Relaxed structures from a DFT study of Mn on Mo's site beside an adatom of H in free-standing monolayer 2H-MoTe2

They can include metastable forms and reference structures, such as a clean host or a free molecule. Learned potentials proposed many of the starting structures, and made any amorphous part.

A slab (HMnMo35Te72, charge +2), relaxed in r2SCAN+rVV10:
109
Lattice="21.2375 0 0 -10.6187 18.3922 0 0 0 20" pbc="T T F"
Te -7.065 14.297 8.141
Te 7.065 14.295 8.148
Te -5.293 17.367 8.145
Te 3.553 2.056 8.172
Te 7.086 2.051 8.171
Te 10.62 2.054 8.163
Te 14.156 2.051 8.188
Te 17.701 2.061 8.245
Te -1.772 5.122 8.232
Te 1.769 5.13 8.175
Te 5.311 5.122 8.178
Te 8.851 5.116 8.166
Te 12.39 5.118 8.179
Te 15.929 5.113 8.21
Te -3.546 8.174 8.192
Te 0.003 8.172 8.2
Te 3.547 8.176 8.174
Te 7.084 8.176 8.16
Te 10.618 8.176 8.166
Te 14.154 8.172 8.17
Te -5.313 11.237 8.168
Te -1.769 11.238 8.171
Te 1.772 11.242 8.165
Te 5.313 11.236 8.164
Te 8.847 11.235 8.165
Te 12.389 11.235 8.168
Te -3.541 14.307 8.176
Te 0.001 14.307 8.163
Te 3.542 14.307 8.173
Te 10.617 14.29 8.159
Te -1.765 17.378 8.167
Te 1.771 17.379 8.174
Te 5.296 17.367 8.161
Te -0.013 2.041 8.329
Te -8.856 17.38 8.253
Te 8.858 17.374 8.259
Mo 3.624 0.018 9.976
Mo 10.617 0.015 9.965
Mo 14.164 -0.001 9.978
Mo 1.849 3.134 10.004
Mo 5.318 3.073 9.972
Mo 8.856 3.072 9.965
Mo 12.379 3.069 9.974
Mo 15.902 3.071 10.012
Mo -3.544 6.148 10.017
Mo 0.016 6.128 10.015
Mo 3.534 6.137 9.982
Mo 7.084 6.142 9.966
Mo 10.615 6.138 9.968
Mo 14.155 6.144 9.986
Mo -1.776 9.207 9.982
Mo 1.787 9.208 9.972
Mo 5.321 9.196 9.965
Mo 8.847 9.196 9.963
Mo 12.389 9.195 9.967
Mo 15.91 9.201 9.974
Mo -7.079 12.274 9.963
Mo -3.543 12.256 9.965
Mo 0.002 12.265 9.965
Mo 3.544 12.257 9.962
Mo 7.079 12.267 9.963
Mo 10.616 12.258 9.963
Mo -5.329 15.34 9.963
Mo -1.762 15.334 9.962
Mo 1.766 15.33 9.963
Mo 5.323 15.332 9.969
Mo 8.826 15.252 9.975
Mo 12.412 15.25 9.967
Mo -3.544 18.39 9.964
Mo 7.007 18.381 10.002
Mn 10.615 18.357 9.999
Mo 19.417 3.135 10.104
Te 0.102 1.966 11.725
Te -3.539 14.31 11.75
Te 8.854 17.342 11.727
Te -8.832 17.351 11.709
Te 3.592 2.045 11.795
Te 7.094 2.047 11.761
Te 10.609 2.049 11.771
Te 14.112 2.038 11.788
Te 17.569 1.975 11.83
H -1.856 3.244 11.833
Te 1.801 5.142 11.827
Te 5.327 5.121 11.766
Te 8.85 5.115 11.765
Te 12.373 5.117 11.771
Te 15.898 5.128 11.803
Te -3.563 8.226 11.789
Te 0.021 8.223 11.779
Te 3.557 8.19 11.77
Te 7.086 8.179 11.767
Te 10.614 8.179 11.764
Te 14.143 8.188 11.779
Te 5.313 11.238 11.76
Te 8.846 11.234 11.76
Te 12.389 11.239 11.758
Te -5.317 11.251 11.765
Te -1.769 11.258 11.77
Te 1.776 11.255 11.766
Te -7.061 14.293 11.786
Te 0 14.309 11.763
Te 3.536 14.3 11.754
Te 7.06 14.283 11.787
Te 10.622 14.28 11.776
Te 5.268 17.333 11.804
Te -5.281 17.359 11.791
Te -1.766 17.375 11.76
Te 1.757 17.369 11.763
Te -1.767 5.308 11.859

A slab (HMnMo35Te72, charge +2, net moment 2 μB), relaxed in r2SCAN+rVV10:
109
Lattice="21.2375 0 0 -10.6187 18.3922 0 0 0 20" pbc="T T F"
Te 7.107 2.046 7.502
Te 10.633 2.046 7.523
Te 0.008 2.132 7.464
Te 3.575 2.061 7.477
Te -1.783 5.122 7.516
Te 5.328 5.128 7.502
Te 8.864 5.115 7.518
Te 12.394 5.105 7.536
Te 15.923 5.096 7.546
Te 1.786 5.156 7.482
Te -3.547 8.17 7.533
Te -0.003 8.183 7.521
Te 3.55 8.192 7.515
Te 7.09 8.181 7.524
Te 10.621 8.177 7.535
Te 14.157 8.171 7.532
Te -5.315 11.232 7.533
Te -1.767 11.239 7.525
Te 1.775 11.245 7.53
Te 5.313 11.244 7.54
Te 12.377 11.237 7.547
Te -7.073 14.284 7.518
Te -3.531 14.294 7.522
Te 0.009 14.303 7.529
Te -8.767 17.329 7.464
Te -5.259 17.357 7.483
Te -1.747 17.367 7.516
Te 1.777 17.367 7.541
Te 14.166 2.036 7.562
Te 17.682 1.999 7.572
Te 8.848 11.246 7.562
Te 3.559 14.314 7.577
Te 7.075 14.306 7.579
Te 10.574 14.309 7.573
Te 5.31 17.363 7.578
Te 8.922 17.41 7.856
Mn 0.35 0.199 9.171
Mo 3.599 0.004 9.269
Mo 7.094 -0.001 9.303
Mo 10.622 0.006 9.326
Mo 1.805 3.112 9.269
Mo 5.33 3.075 9.288
Mo 8.858 3.069 9.314
Mo 12.386 3.062 9.339
Mo 19.432 3.094 9.328
Mo 0.008 6.125 9.308
Mo 3.549 6.14 9.302
Mo 7.089 6.131 9.313
Mo 10.624 6.132 9.328
Mo 14.158 6.134 9.337
Mo 17.697 6.123 9.333
Mo -1.774 9.197 9.323
Mo 1.774 9.194 9.319
Mo 5.318 9.193 9.326
Mo 8.848 9.191 9.339
Mo 12.393 9.189 9.337
Mo 15.924 9.192 9.332
Mo 3.539 12.247 9.344
Mo -3.54 12.253 9.324
Mo 0.001 12.26 9.327
Mo 14.154 12.261 9.334
Mo -5.308 15.333 9.309
Mo -1.767 15.327 9.319
Mo 1.758 15.329 9.344
Mo 12.397 15.28 9.329
Mo 15.938 3.065 9.362
Mo 7.064 12.251 9.362
Mo 10.626 12.266 9.363
Mo 5.328 15.335 9.394
Mo 3.525 18.381 9.362
Mo 17.566 0.019 9.459
Mo 8.801 15.199 9.46
Te 0.026 2.034 11.041
Te -8.843 17.395 11.042
Te 7.084 2.047 11.1
Te 10.608 2.047 11.128
Te 3.558 2.052 11.07
Te 14.144 2.051 11.147
Te -1.755 5.128 11.129
Te 1.787 5.115 11.103
Te 5.317 5.107 11.1
Te 8.85 5.107 11.118
Te 12.385 5.111 11.132
Te 15.924 5.125 11.142
Te -3.538 8.174 11.127
Te 0.002 8.17 11.111
Te 3.542 8.167 11.115
Te 7.079 8.159 11.127
Te 10.621 8.166 11.133
Te 14.161 8.173 11.138
Te -5.306 11.237 11.128
Te -1.77 11.237 11.124
Te 1.76 11.226 11.13
Te 5.292 11.208 11.146
Te 8.85 11.219 11.147
Te 12.402 11.223 11.142
Te -7.054 14.304 11.129
Te -3.54 14.305 11.111
Te -0.015 14.299 11.131
Te 3.514 14.288 11.146
Te -5.294 17.378 11.104
Te -1.773 17.372 11.115
Te 1.736 17.368 11.146
Te 17.698 2.089 11.194
Te 7.017 14.219 11.225
Te 10.66 14.278 11.194
Te 5.207 17.356 11.226
Te 8.731 17.3 11.278
H 7.753 16.736 12.536

A slab (HMnMo35Te72, charge +2), relaxed in r2SCAN+rVV10:
109
Lattice="21.2375 0 0 -10.6187 18.3922 0 0 0 20" pbc="T T F"
Te 7.083 2.044 7.533
Te 10.614 2.048 7.521
Te 14.149 2.045 7.548
Te 3.551 2.05 7.536
Te 17.675 2.075 7.516
Te -1.775 5.135 7.516
Te 1.772 5.13 7.513
Te 5.312 5.111 7.532
Te 8.847 5.108 7.53
Te 12.383 5.109 7.529
Te 15.918 5.121 7.534
Te -3.545 8.176 7.535
Te 0.001 8.175 7.542
Te 3.544 8.175 7.533
Te 7.081 8.167 7.521
Te 10.617 8.168 7.529
Te 14.154 8.171 7.526
Te -5.31 11.234 7.535
Te -1.767 11.241 7.531
Te 1.772 11.241 7.526
Te 5.311 11.229 7.529
Te 8.845 11.23 7.548
Te 12.394 11.224 7.534
Te -7.059 14.288 7.516
Te -3.538 14.305 7.542
Te 0.003 14.306 7.526
Te 7.064 14.281 7.492
Te 10.635 14.268 7.515
Te -5.29 17.361 7.512
Te -1.767 17.373 7.532
Te 1.761 17.377 7.529
Te 5.282 17.368 7.492
Te -0.003 2.062 7.605
Te 3.553 14.313 7.56
Te -8.834 17.358 7.606
Te 8.867 17.379 7.682
Mo 3.617 0.006 9.341
Mo 10.618 0.015 9.327
Mn 0.128 0.075 9.343
Mo 17.527 0.071 9.344
Mo 1.813 3.129 9.341
Mo 5.316 3.069 9.332
Mo 8.852 3.062 9.327
Mo 12.372 3.066 9.329
Mo 15.927 3.082 9.336
Mo 19.402 3.128 9.339
Mo -3.54 6.129 9.334
Mo 0.001 6.114 9.334
Mo 3.534 6.129 9.33
Mo 7.078 6.134 9.327
Mo 10.617 6.129 9.327
Mo 14.151 6.135 9.33
Mo -1.775 9.198 9.33
Mo 1.777 9.202 9.328
Mo 5.322 9.188 9.327
Mo 8.842 9.18 9.329
Mo 12.389 9.187 9.33
Mo 15.918 9.19 9.33
Mo 3.547 12.244 9.329
Mo -7.08 12.262 9.334
Mo -3.54 12.255 9.33
Mo 0.006 12.265 9.328
Mo 7.063 12.277 9.334
Mo 10.633 12.251 9.336
Mo 8.825 15.141 9.344
Mo 12.41 15.238 9.339
Mo -5.323 15.336 9.334
Mo -1.761 15.33 9.328
Mo 1.759 15.342 9.329
Mo 5.367 15.359 9.333
Mo -3.544 18.388 9.33
Mo 3.545 18.37 9.334
Te 8.864 17.379 10.818
Te 7.087 2.044 11.126
Te 10.612 2.048 11.134
Te 14.14 2.047 11.118
Te 0.006 2.084 11.084
Te 3.56 2.055 11.14
Te 5.314 5.115 11.126
Te 8.848 5.108 11.123
Te 12.38 5.11 11.127
Te 15.913 5.127 11.132
Te -3.545 8.179 11.128
Te 0.002 8.18 11.119
Te 3.545 8.177 11.124
Te 7.08 8.166 11.134
Te 10.616 8.166 11.127
Te 14.153 8.171 11.133
Te -5.307 11.232 11.128
Te -1.766 11.242 11.127
Te 1.771 11.242 11.13
Te 5.306 11.223 11.13
Te 8.843 11.221 11.118
Te 12.398 11.217 11.132
Te -3.534 14.304 11.119
Te 0.002 14.305 11.13
Te 3.548 14.31 11.101
Te -8.811 17.355 11.083
Te -1.765 17.373 11.124
Te 1.754 17.375 11.13
Te 17.667 2.09 11.163
Te -1.775 5.142 11.156
Te 1.778 5.142 11.155
Te -7.053 14.284 11.156
Te 7.051 14.267 11.18
Te 10.644 14.253 11.164
Te -5.277 17.36 11.156
Te 5.263 17.364 11.179
H 8.873 17.386 12.508

A slab (HMnMo35Te72, charge +2, net moment 4 μB), relaxed in r2SCAN+rVV10:
109
Lattice="21.2375 0 0 -10.6187 18.3922 0 0 0 20" pbc="T T F"
Te -8.705 17.303 7.418
Te 7.11 2.049 7.511
Te 10.63 2.049 7.544
Te -0.011 2.134 7.502
Te 3.576 2.055 7.48
Te -1.79 5.142 7.502
Te 5.325 5.131 7.523
Te 8.86 5.119 7.529
Te 1.781 5.153 7.488
Te -3.552 8.177 7.547
Te 0 8.181 7.547
Te 3.549 8.193 7.526
Te 7.086 8.19 7.538
Te 14.151 8.176 7.543
Te -5.31 11.233 7.548
Te -1.764 11.238 7.537
Te 1.775 11.249 7.545
Te -7.062 14.275 7.533
Te -3.521 14.293 7.531
Te 0.015 14.303 7.549
Te -5.231 17.356 7.492
Te -1.741 17.363 7.525
Te 14.151 2.033 7.574
Te 17.666 2.014 7.602
Te 12.388 5.112 7.552
Te 15.919 5.102 7.572
Te 10.619 8.185 7.553
Te 12.372 11.248 7.556
Te 5.314 11.251 7.559
Te 8.844 11.26 7.585
Te 3.561 14.316 7.601
Te 7.073 14.325 7.604
Te 10.572 14.331 7.581
Te 1.773 17.37 7.562
Te 5.3 17.368 7.591
Te 8.948 17.454 7.95
Mn 0.5 0.171 9.163
Mo 7.113 0.005 9.315
Mo 10.61 0.004 9.344
Mo 1.82 3.12 9.275
Mo 5.327 3.064 9.297
Mo 8.851 3.075 9.328
Mo 19.398 3.154 9.336
Mo -3.524 6.134 9.348
Mo -0.006 6.105 9.32
Mo 3.535 6.144 9.315
Mo 7.094 6.143 9.327
Mo 10.614 6.136 9.343
Mo -1.78 9.202 9.338
Mo 1.786 9.201 9.334
Mo 5.311 9.195 9.343
Mo 15.914 9.194 9.347
Mo -3.531 12.257 9.338
Mo -0.002 12.258 9.344
Mo 14.154 12.252 9.347
Mo -5.294 15.331 9.318
Mo -1.764 15.327 9.335
Mo 12.405 15.293 9.332
Mo -7.008 18.381 9.269
Mo 12.385 3.069 9.356
Mo 15.904 3.063 9.382
Mo 14.148 6.147 9.352
Mo 8.845 9.196 9.354
Mo 12.395 9.204 9.35
Mo 3.538 12.243 9.364
Mo 7.058 12.268 9.383
Mo 10.63 12.288 9.376
Mo 1.76 15.333 9.365
Mo 5.323 15.351 9.421
Mo 3.519 18.382 9.385
Mo 17.515 0.02 9.494
Mo 8.806 15.197 9.487
Te 0.003 2.011 11.007
Te 3.556 2.04 11.075
Te 7.081 2.05 11.114
Te 10.602 2.052 11.14
Te 1.779 5.105 11.118
Te 5.312 5.106 11.102
Te 8.845 5.111 11.135
Te 12.378 5.119 11.148
Te 15.92 5.135 11.149
Te -3.543 8.182 11.142
Te 0.005 8.165 11.113
Te 3.54 8.164 11.134
Te 7.076 8.166 11.144
Te 10.62 8.174 11.145
Te -5.302 11.24 11.14
Te -1.77 11.236 11.144
Te 1.756 11.226 11.15
Te -7.047 14.304 11.131
Te -3.535 14.306 11.127
Te -0.014 14.298 11.147
Te -8.8 17.383 11.076
Te -5.278 17.379 11.109
Te -1.773 17.369 11.136
Te 14.126 2.052 11.175
Te 17.684 2.115 11.206
Te -1.758 5.143 11.167
Te 14.155 8.18 11.156
Te 5.292 11.21 11.165
Te 8.852 11.231 11.158
Te 12.399 11.234 11.159
Te 3.512 14.286 11.166
Te 10.671 14.295 11.212
Te 1.724 17.371 11.166
Te 7.014 14.23 11.252
Te 8.717 17.316 11.289
Te 5.182 17.361 11.272
H 7.787 16.753 12.582

A slab (HMnMo35Te72, charge +2, net moment 2 μB), relaxed in r2SCAN+rVV10:
109
Lattice="21.2375 0 0 -10.6187 18.3922 0 0 0 20" pbc="T T F"
Te 3.551 2.043 7.544
Te 7.084 2.045 7.538
Te 10.61 2.049 7.53
Te 17.661 2.084 7.525
Te -1.776 5.141 7.503
Te 1.768 5.121 7.517
Te 5.308 5.109 7.546
Te 8.845 5.11 7.538
Te 12.379 5.112 7.539
Te -3.544 8.178 7.542
Te 3.546 8.174 7.539
Te 7.081 8.169 7.529
Te 10.615 8.171 7.537
Te 14.152 8.176 7.533
Te -5.304 11.233 7.541
Te -1.762 11.24 7.537
Te 1.776 11.24 7.533
Te 5.314 11.231 7.537
Te 12.395 11.225 7.539
Te -7.052 14.283 7.533
Te -3.529 14.3 7.544
Te 0.007 14.303 7.534
Te 7.068 14.292 7.501
Te 10.639 14.277 7.529
Te -5.282 17.359 7.529
Te -1.763 17.371 7.541
Te 1.761 17.376 7.539
Te 5.275 17.371 7.489
Te 14.139 2.043 7.558
Te 15.917 5.126 7.55
Te 0.004 8.168 7.557
Te 8.848 11.237 7.558
Te 3.558 14.315 7.572
Te -8.797 17.338 7.57
Te -0.025 2.04 7.657
Te 8.872 17.406 7.702
Mo 7.085 0.001 9.338
Mo 10.618 0.014 9.337
Mo 1.825 3.131 9.35
Mo 5.316 3.058 9.341
Mo 8.849 3.065 9.336
Mo 12.365 3.067 9.339
Mo 15.919 3.078 9.347
Mo -3.523 6.131 9.342
Mo -0.008 6.093 9.341
Mo 3.525 6.13 9.338
Mo 7.078 6.137 9.336
Mo 10.613 6.132 9.336
Mo 14.146 6.143 9.339
Mo -1.776 9.201 9.337
Mo 1.785 9.202 9.336
Mo 5.323 9.189 9.335
Mo 8.842 9.184 9.337
Mo 12.388 9.19 9.338
Mo 15.919 9.191 9.338
Mo 3.55 12.242 9.337
Mo -3.533 12.255 9.337
Mo 0.01 12.262 9.336
Mo 7.062 12.284 9.341
Mo 10.641 12.257 9.344
Mo 14.161 12.251 9.34
Mo -5.305 15.326 9.341
Mo -1.758 15.325 9.337
Mo 1.759 15.342 9.338
Mo 12.417 15.263 9.348
Mo 5.373 15.374 9.342
Mo 3.547 18.367 9.344
Mo 17.49 0.081 9.354
Mo 19.355 3.175 9.353
Mo 8.826 15.158 9.351
Mn -10.391 18.381 9.352
Mo -7.016 18.387 9.351
Te 8.866 17.406 10.819
Te -0.016 2.065 11.049
Te 7.089 2.044 11.138
Te 10.607 2.049 11.144
Te 14.131 2.046 11.128
Te 5.311 5.113 11.129
Te 8.845 5.111 11.133
Te 12.377 5.114 11.136
Te 15.913 5.134 11.134
Te -3.544 8.183 11.136
Te 0.005 8.174 11.119
Te 3.547 8.176 11.134
Te 7.08 8.168 11.143
Te 10.614 8.17 11.136
Te 14.152 8.177 11.142
Te -5.301 11.231 11.135
Te -1.761 11.241 11.136
Te 1.774 11.24 11.139
Te 5.309 11.226 11.138
Te 8.846 11.229 11.123
Te 12.399 11.219 11.142
Te -3.524 14.298 11.132
Te 0.006 14.301 11.139
Te 3.553 14.311 11.106
Te -8.775 17.334 11.137
Te -1.762 17.37 11.133
Te 1.753 17.374 11.139
Te 3.559 2.048 11.151
Te 17.654 2.098 11.176
Te 1.774 5.134 11.167
Te -1.777 5.155 11.188
Te -7.045 14.277 11.154
Te 7.057 14.278 11.186
Te 10.646 14.264 11.166
Te -5.268 17.357 11.156
Te 5.26 17.365 11.203
H 8.836 17.377 12.511

A slab (HMnMo35Te72, net moment 2 μB), relaxed in r2SCAN+rVV10:
109
Lattice="21.2375 0 0 -10.6187 18.3922 0 0 0 20" pbc="T T F"
Te 7.097 2.042 7.526
Te 10.633 2.044 7.544
Te 3.55 2.054 7.522
Te 0.019 2.183 7.459
Te -1.781 5.135 7.544
Te 5.32 5.129 7.52
Te 8.859 5.112 7.546
Te 1.787 5.191 7.486
Te -0.005 8.197 7.539
Te 3.545 8.2 7.538
Te 7.085 8.182 7.547
Te -1.769 11.242 7.548
Te 1.769 11.251 7.549
Te -7.067 14.28 7.531
Te -3.532 14.296 7.55
Te 0.009 14.304 7.547
Te -8.78 17.318 7.505
Te -5.259 17.348 7.488
Te -1.751 17.367 7.542
Te 14.17 2.032 7.585
Te 17.693 1.994 7.591
Te 12.395 5.105 7.558
Te 15.929 5.094 7.565
Te -3.546 8.176 7.553
Te 10.62 8.177 7.558
Te 14.158 8.169 7.56
Te -5.311 11.23 7.552
Te 5.301 11.24 7.554
Te 8.836 11.242 7.589
Te 12.381 11.24 7.576
Te 3.554 14.311 7.597
Te 7.07 14.296 7.594
Te 10.578 14.291 7.6
Te 1.779 17.367 7.562
Te 5.322 17.358 7.599
Te 8.972 17.406 7.9
Mn 0.378 0.286 9.188
Mo 10.623 0.006 9.345
Mo 5.325 3.083 9.304
Mo 8.857 3.06 9.332
Mo 19.444 3.098 9.341
Mo 1.774 3.177 9.283
Mo 0.018 6.148 9.325
Mo 3.544 6.149 9.32
Mo 7.077 6.134 9.332
Mo 10.624 6.131 9.347
Mo -1.773 9.199 9.343
Mo 1.767 9.205 9.337
Mo 5.309 9.195 9.344
Mo -3.54 12.251 9.344
Mo -0.002 12.264 9.346
Mo 12.411 15.234 9.349
Mo -5.308 15.339 9.329
Mo -1.76 15.323 9.338
Mo -6.994 18.359 9.289
Mo -3.538 18.384 9.321
Mo 12.386 3.064 9.356
Mo 15.943 3.065 9.377
Mo -3.543 6.136 9.352
Mo 14.164 6.125 9.355
Mo -5.308 9.193 9.352
Mo 8.846 9.182 9.358
Mo 12.392 9.186 9.357
Mo 3.534 12.242 9.362
Mo 7.033 12.242 9.379
Mo 10.616 12.247 9.383
Mo -7.061 12.26 9.354
Mo 1.754 15.328 9.362
Mo 5.32 15.329 9.409
Mo 3.531 18.373 9.378
Mo 17.591 0.01 9.466
Mo 8.788 15.176 9.474
Te -8.862 17.393 11.037
Te 3.533 2.047 11.057
Te 7.072 2.045 11.111
Te 10.61 2.045 11.143
Te 0.039 2.077 11.069
Te -1.752 5.136 11.134
Te 1.786 5.145 11.133
Te 5.308 5.107 11.116
Te 8.844 5.104 11.127
Te 12.386 5.11 11.148
Te -3.536 8.179 11.146
Te 0.001 8.181 11.13
Te 3.536 8.174 11.129
Te 7.073 8.16 11.141
Te 10.62 8.166 11.15
Te 14.162 8.17 11.15
Te -5.301 11.235 11.149
Te -1.771 11.24 11.14
Te 1.755 11.232 11.147
Te -3.54 14.307 11.123
Te -0.014 14.3 11.15
Te -5.295 17.37 11.137
Te -1.776 17.373 11.126
Te 14.15 2.047 11.157
Te 17.712 2.08 11.197
Te 15.93 5.12 11.158
Te 5.28 11.204 11.168
Te 8.835 11.216 11.158
Te 12.406 11.225 11.153
Te 7.01 14.211 11.242
Te -7.049 14.302 11.156
Te 3.512 14.287 11.159
Te 10.662 14.262 11.202
Te 1.74 17.367 11.159
Te 5.227 17.353 11.232
Te 8.769 17.285 11.263
H 7.794 16.748 12.541

A slab (HMnMo35Te72, net moment 4 μB), relaxed in r2SCAN+rVV10:
109
Lattice="21.2375 0 0 -10.6187 18.3922 0 0 0 20" pbc="T T F"
Te -8.727 17.296 7.433
Te 7.111 2.047 7.51
Te 10.636 2.047 7.537
Te 3.576 2.06 7.468
Te -0.001 2.159 7.476
Te -1.786 5.145 7.497
Te 5.325 5.134 7.513
Te 8.865 5.122 7.527
Te 1.787 5.162 7.484
Te -3.546 8.175 7.544
Te -0.001 8.183 7.537
Te 3.546 8.196 7.519
Te 7.088 8.191 7.536
Te 14.156 8.175 7.544
Te -5.307 11.229 7.546
Te -1.765 11.237 7.53
Te 1.77 11.246 7.539
Te -7.044 14.269 7.498
Te -3.521 14.294 7.533
Te 0.012 14.298 7.539
Te -5.246 17.355 7.488
Te -1.741 17.364 7.521
Te 14.162 2.028 7.574
Te 17.684 1.998 7.612
Te 12.397 5.109 7.552
Te 15.928 5.095 7.567
Te 10.621 8.189 7.553
Te 5.302 11.242 7.554
Te 8.835 11.26 7.581
Te 12.38 11.251 7.562
Te 3.553 14.311 7.595
Te 7.053 14.307 7.58
Te 10.572 14.325 7.623
Te 1.778 17.365 7.559
Te 5.311 17.354 7.587
Te 8.983 17.437 7.948
Mn 0.514 0.236 9.148
Mo 3.614 0.012 9.259
Mo 10.616 0.004 9.335
Mo 1.828 3.125 9.262
Mo 5.323 3.071 9.285
Mo 8.86 3.075 9.318
Mo 12.388 3.064 9.349
Mo -1.812 3.162 9.33
Mo -3.52 6.133 9.342
Mo -0.003 6.115 9.311
Mo 7.09 6.14 9.318
Mo 10.623 6.136 9.337
Mo 14.161 6.142 9.347
Mo 3.54 6.153 9.306
Mo -1.773 9.202 9.331
Mo 1.777 9.197 9.326
Mo 5.306 9.188 9.335
Mo 8.842 9.198 9.349
Mo 12.4 9.199 9.347
Mo 15.925 9.189 9.341
Mo -7.063 12.27 9.342
Mo -3.528 12.251 9.331
Mo -0.004 12.255 9.336
Mo -8.759 15.261 9.328
Mo -5.303 15.325 9.311
Mo -1.757 15.327 9.325
Mo -3.512 18.388 9.305
Mo 15.915 3.062 9.376
Mo 3.528 12.24 9.357
Mo 7.034 12.258 9.377
Mo 10.622 12.25 9.375
Mo 1.75 15.325 9.356
Mo 5.312 15.332 9.414
Mo 3.526 18.373 9.378
Mo 8.73 15.183 9.483
Mo 6.915 18.382 9.485
Te 0.017 2.03 11.011
Te -8.824 17.388 11.049
Te 3.557 2.047 11.067
Te 7.081 2.049 11.094
Te 10.606 2.049 11.13
Te 1.785 5.11 11.103
Te 5.313 5.106 11.092
Te 8.848 5.112 11.121
Te 12.386 5.116 11.136
Te 15.93 5.128 11.143
Te -3.535 8.179 11.133
Te 0.005 8.165 11.107
Te 3.536 8.165 11.124
Te 7.075 8.164 11.131
Te 10.621 8.176 11.135
Te 14.161 8.178 11.146
Te -5.297 11.237 11.131
Te -1.77 11.235 11.134
Te 1.751 11.223 11.139
Te 12.408 11.236 11.147
Te -3.534 14.308 11.11
Te -0.018 14.294 11.139
Te -5.293 17.38 11.095
Te -1.774 17.37 11.122
Te 14.137 2.046 11.161
Te 17.705 2.099 11.183
Te -1.751 5.146 11.156
Te 5.278 11.2 11.156
Te 8.839 11.23 11.154
Te -7.028 14.301 11.155
Te 3.501 14.281 11.157
Te 10.673 14.295 11.165
Te 1.728 17.366 11.152
Te 6.987 14.209 11.263
Te 5.193 17.347 11.258
Te 8.744 17.298 11.267
H 7.8 16.755 12.567

A slab (HMnMo35Te72, net moment 6 μB), relaxed in r2SCAN+rVV10:
109
Lattice="21.2375 0 0 -10.6187 18.3922 0 0 0 20" pbc="T T F"
Te 3.592 2.072 7.431
Te -0.001 2.207 7.414
Te -7.016 14.249 7.448
Te -8.709 17.289 7.419
Te 7.115 2.05 7.497
Te 10.637 2.046 7.52
Te 5.333 5.137 7.497
Te 8.87 5.122 7.509
Te 12.401 5.106 7.536
Te 15.932 5.093 7.543
Te -1.788 5.182 7.455
Te 1.794 5.169 7.476
Te -3.548 8.181 7.528
Te 0.002 8.195 7.516
Te 3.548 8.199 7.499
Te 7.09 8.191 7.52
Te 10.622 8.19 7.538
Te 14.156 8.173 7.523
Te -5.305 11.226 7.529
Te -1.766 11.239 7.512
Te 1.767 11.247 7.523
Te 5.3 11.239 7.542
Te 12.378 11.254 7.542
Te -3.516 14.294 7.515
Te 0.007 14.297 7.523
Te 7.025 14.297 7.547
Te -5.242 17.358 7.476
Te -1.742 17.364 7.499
Te 1.765 17.363 7.542
Te 14.168 2.02 7.557
Te 17.71 1.979 7.619
Te 8.834 11.265 7.559
Te 3.537 14.304 7.58
Te 10.57 14.358 7.63
Te 5.279 17.332 7.554
Te 8.965 17.435 7.986
Mn 0.545 0.317 9.108
Mo 3.623 0.047 9.236
Mo 1.851 3.11 9.236
Mo 10.608 0.002 9.319
Mo 5.324 3.073 9.269
Mo 8.865 3.078 9.303
Mo 12.392 3.058 9.331
Mo -1.765 3.222 9.294
Mo -3.52 6.134 9.321
Mo -0.013 6.132 9.29
Mo 7.098 6.14 9.303
Mo 10.625 6.135 9.319
Mo 14.167 6.142 9.327
Mo 3.552 6.163 9.289
Mo -1.771 9.207 9.313
Mo 1.78 9.2 9.31
Mo 5.305 9.184 9.319
Mo 8.842 9.206 9.332
Mo 12.404 9.202 9.327
Mo 15.92 9.188 9.323
Mo 3.522 12.237 9.342
Mo -7.064 12.277 9.321
Mo -3.527 12.252 9.313
Mo -0.008 12.255 9.321
Mo -8.686 15.251 9.293
Mo -5.309 15.311 9.29
Mo -1.758 15.332 9.31
Mo 1.74 15.324 9.342
Mo -3.503 18.386 9.289
Mo 15.917 3.067 9.353
Mo 7.038 12.261 9.362
Mo 10.619 12.251 9.354
Mo 5.297 15.32 9.402
Mo 3.516 18.362 9.362
Mo 8.659 15.169 9.469
Mo 6.858 18.324 9.469
Te 0.015 2.057 10.995
Te -8.832 17.378 10.99
Te 10.609 2.049 11.114
Te 14.146 2.042 11.14
Te 3.564 2.056 11.061
Te 7.084 2.05 11.076
Te 17.735 2.086 11.124
Te 1.788 5.111 11.067
Te 5.318 5.109 11.076
Te 8.854 5.113 11.107
Te 12.392 5.113 11.115
Te 15.935 5.124 11.125
Te -1.751 5.167 11.149
Te -3.537 8.181 11.112
Te 0.006 8.172 11.091
Te 3.536 8.166 11.112
Te 7.079 8.165 11.115
Te 10.624 8.179 11.115
Te 14.161 8.176 11.13
Te -5.299 11.235 11.111
Te -1.773 11.235 11.119
Te 1.747 11.222 11.125
Te 5.277 11.195 11.138
Te 8.842 11.235 11.139
Te 12.407 11.241 11.126
Te -3.534 14.309 11.092
Te -0.025 14.292 11.125
Te 3.484 14.273 11.144
Te 10.673 14.327 11.114
Te -5.296 17.382 11.067
Te -1.776 17.371 11.112
Te 1.716 17.365 11.138
Te -7.011 14.289 11.156
Te 8.702 17.286 11.25
Te 6.958 14.193 11.27
Te 5.155 17.327 11.263
H 7.793 16.768 12.586
